Crystal & Symmetry & System & Theory & Remark & Result \\
\hline
hexagonal La2O3 & P-3m1 & interstitial W & r2SCAN meta-GGA & - & tungsten Bader net charge at a total defect charge of +6 3.11 e; tungsten Bader net charge at a total defect charge of +4 2.37 e; tungsten Bader net charge at a total defect charge of +2 1.70 e; tungsten Bader net charge at a total defect charge of +1 1.27 e; tungsten Bader net charge at a total defect charge of 0 0.98 e \\
indium phosphide & - & substitutional Pt on the In site (PtIn) & DD-RSH-CAM & spin-orbit coupling matters here, and is left out; less sure for a partly filled d or f shell & trap level E_t − E_v (0/+) 0.43 eV; trap depth E_c − E_t (0/+) 1.02 eV; trap level E_t − E_v (-/0) 0.84 eV; trap depth E_c − E_t (-/0) 0.61 eV \\
(214) twin in C11b-type MoSi2 & - & - & r2SCAN + Landauer transport & this method missed its lab check on pure metals' clean boundaries; sensitive to the cell, as the crystal has few channels; may not be converged & area-specific resistance 10.3 fΩ m²; average reflection probability R 57.8 %; conductance per area from the Landauer formula 0.05637 ×10¹⁵ S/m² \\
SiMe2(NMe2)2 adsorbed on bare W(110) & - & coverage 0.88 per nm², reacted: split into SiC5H15N2 (on W) and CH3 (on W), 1 Si-C bond opened & vdW-DF2 & the same calculation in r2SCAN+rVV10 missed its lab check; other products may be lower & adsorption energy with surface reaction, referenced to the gas-phase molecule (exothermic negative) -1.11 eV \\
gaseous VBr4 & - & name: vanadium tetrabromide & ωB97M-V//ωB97X-D3(BJ) & not checked against measurements; unsure, as CCSD(T) disagrees; the double hybrid and the other functionals disagree & vertical IP 9.24 eV; adiabatic ionisation energy 9.07 eV \\
the gas-phase reaction TiBr4 + H2O → TiBr3(OH) + HBr & - & - & transition-state theory on r2SCAN-D4//PBE0-D3(BJ) & not checked against measurements; the barrier from the reactants' complex may be much higher & log10 of the effective first-order rate constant in s⁻¹ for 100 Pa of coreactant at 200 °C -0.4; log10 of the effective first-order rate constant in s⁻¹ for 100 Pa of coreactant at 300 °C 0.4; log10 of the effective first-order rate constant in s⁻¹ for 100 Pa of coreactant at 400 °C 0.9 \\
OH-containing amorphous SiO2 (OH/Si molar ratio 1/6, cell composition Si36O75H6) & - & reaction Si-OH + H2 → Si-H + H2O of one molecule with one Si-OH bond, single site chosen for low TS energy, bond length: 1.62 Å, attacked Si coordination: 4 O, leaving O coordination: 1 H + 1 Si, bond angle at that O: 114° & rev-vdW-DF2 on r2SCAN+rVV10 geometries & not checked against measurements; the glass is a bond-switching model & relative energy ΔE of the reactant complex (free gas + empty glass = 0) -0.12 eV \\
isolated neutral Ne–Fe atom pair & - & state: lowest found, energy reference: free atoms & scalar-relativistic LDA & not checked against measurements & energy relative to the separated atoms at R = 1.6 Å 2.137 eV; energy relative to the separated atoms at R = 1.8 Å 0.788 eV; energy relative to the separated atoms at R = 2 Å 0.296 eV; energy relative to the separated atoms at R = 2.2 Å 0.106 eV; energy relative to the separated atoms at R = 2.4 Å 0.026 eV; energy relative to the separated atoms at R = 2.6 Å -0.009 eV \\